| compound | space group | method | remark | theoretical band gap [eV] | measured |
|---|---|---|---|---|---|
| Zn2LaS3 | P-3m1 | r2SCAN+SOC | - | 0.0 | - |
| CuAu-ordered copper indium sulfide | - | revTPSS | doubtful: the gap is so narrow that the bands may be crossed or inverted | 0.0 | CuInS2 (chalcopyrite, I-42d): band gap 1.5 eV |
| YCoH6 | R-3m | HSE | - | 2.4 | - |
| In2AlAs3 | Cm | HSE12s | - | 0.0 | - |